DFT results

Q: What does r²SCAN give for titanium (Ti) [P6₃/mmc] (in shear on (0001) along [1-100], other stresses relaxed) (remark: in r2SCAN the structure is unstable, or nearly so, even before it's strained)?
A: The shortest Ti-Ti distance (among the unstrained crystal's neighbours, at the highest stress) is 2.68 Å and the longest Ti-Ti distance (among the unstrained crystal's neighbours, at the highest stress) is 3.19 Å.